DFT-r2SCAN predicts that the (100) facet of tetragonal In2GaTe3 (No. 139) (thickness t = 8.6 Å) has a surface energy per unit area of 0.18 J m⁻².
DFT-PBEsol gives the (110) facet of cubic LiScIrSb (No. 216) (thickness t = 11.3 Å) a surface energy per unit area of 1.28 J m⁻².
DFT-PBEsol gives the (110) facet of tetragonal Hf3ZrRh2 (No. 123) (thickness t = 9.2 Å) a surface energy per unit area of 1.78 J m⁻².
rVV10 predicts that the (10-10) facet of hexagonal U2Co3Si (No. 194) (thickness t = 13.1 Å) (remark: doubtful: it includes the strain energy of another functional's geometry) has a surface energy per unit area of 2.34 J m⁻².
AM05 predicts that the (100) facet of tetragonal SrMg2InSn (No. 107) (thickness t = 4.7 Å) (remark: doubtful: it includes the strain energy of another functional's geometry) has a surface energy per unit area of 0.81 J m⁻².
DFT (LDA) gives the (101) facet of tetragonal Ga2Sn2Bi (No. 139) (thickness t = 7.5 Å) (remark: doubtful: it includes the strain energy of another functional's geometry) a surface energy per unit area of 0.44 J m⁻².
r2SCAN+D3(BJ) gives the (010) surface of RbKSe5 (Cm) (16.8 Å film) a surface energy per unit area of 0.38 J m⁻².
DFT (LDA) predicts that the (110) facet of tetragonal Sc2CoIn (No. 123) (thickness t = 8.9 Å) (remark: doubtful: it includes the strain energy of another functional's geometry) has a surface energy per unit area of 1.59 J m⁻².
PET-OMat-S (machine-learned potential) predicts that the (110) facet of cubic TaW2Mo (No. 216) (thickness t = 4.5 Å) has a surface energy per unit area of 2.82 J m⁻².
DFT-r2SCAN gives the (311) facet of cubic Pd2P (No. 225) (thickness t = 8.5 Å) a surface energy per unit area of 1.18 J m⁻².
r2SCAN+D3(BJ)-ATM+SOC gives the (100) surface of Mg2CdZn2Te5 (I-4m2) (4.4 Å film) (remark: doubtful: it includes the strain energy of another functional's geometry) a surface energy per unit area of 0.35 J m⁻².
DFT-r2SCAN predicts that the (10-10) surface of MgPdF6 (R-3) (5.8 Å film) has a surface energy per unit area of 1.10 J m⁻².
MACE-MPA-0 (machine-learned potential) gives the (010) facet of monoclinic aluminium niobate (No. 15) (thickness t = 15.1 Å) a surface energy per unit area of 1.15 J m⁻².
rev-vdW-DF2 gives the (110) surface of ScZrRuGa (P4mm) (11.5 Å film) (remark: doubtful: it includes the strain energy of another functional's geometry) a surface energy per unit area of 1.85 J m⁻².
DFT-r2SCAN predicts that the (100) facet of tetragonal NiAg2Al4 (No. 107) (thickness t = 4.3 Å) (remark: doubtful: it includes the strain energy of another functional's geometry) has a surface energy per unit area of 1.33 J m⁻².
PET-OMat-S (machine-learned potential) gives the (010) facet of monoclinic Hf3Se4 (No. 12) (thickness t = 8.9 Å) a surface energy per unit area of 0.66 J m⁻².
PET-OMAD-S (machine-learned potential) predicts that the (001) facet of cubic sodium hydride (No. 225) (thickness t = 7.2 Å) has a surface energy per unit area of 0.22 J m⁻².
DFT-PBEsol predicts that the (110) surface of TaCuZn2 (P4/mmm) (7.9 Å film) has a surface energy per unit area of 1.96 J m⁻².
DFT-HSE06 predicts that the (10-11) facet of rhombohedral Rh2ZnSn4 (No. 166) (thickness t = 3.7 Å) (remark: doubtful: it includes the strain energy of another functional's geometry) has a surface energy per unit area of 0.87 J m⁻².
mBEEF gives the (110) facet of monoclinic potassium hexabromoosmate(IV) (No. 12) (thickness t = 11.7 Å) (remark: doubtful: it includes the strain energy of another functional's geometry) a surface energy per unit area of 0.08 J m⁻².
DFT (LDA) gives the (001) facet of monoclinic TaW4Mo (No. 11) (thickness t = 15.5 Å) (remark: doubtful: it includes the strain energy of another functional's geometry) a surface energy per unit area of 3.58 J m⁻².
DFT-PBEsol gives the (100) facet of tetragonal BaZrIr (No. 129) (thickness t = 9.3 Å) a surface energy per unit area of 1.07 J m⁻².
DFT-r2SCAN predicts that the (11-20) facet of ε-tungsten semicarbide (thickness t = 7.8 Å) has a surface energy per unit area of 3.44 J m⁻².
DFT-r2SCAN predicts that the (100) facet of tetragonal In4SbSe3 (No. 139) (thickness t = 8.8 Å) has a surface energy per unit area of 0.33 J m⁻².